DFT results

BiSbSe4 (P-1) by r²SCAN+rVV10 (remark: doubtful: it includes the strain energy of another functional's geometry) => ΔE_mix vs. C2/m SbSe₂ and C2/m BiSe₂ 0.718 meV per atom